Calculated properties

Al2Te5 (C2/m), sheet, 2 layers / HISS+SOC / theoretical E_gap: 1.76 eV
Ag₂TlAsS₄(010) slab (I222), 10.2 Å film / r2SCAN+SOC (remark: doubtful: it includes the strain energy of another functional's geometry) / surface energy σ: 0.19 J m⁻²
AuZn5 (P-62m), (10-10) surface, 12.4 Å film / PET-OMat-S (machine-learned potential) / surface energy σ: 0.75 J m⁻²
HfTa3C4 (I4/mmm), neutral Ta vacancy (site 2 of 2), 32-atom cell, from the pure elements / MACE-MPA-0 (machine-learned potential) / defect formation enthalpy ΔH_f: 4.82 eV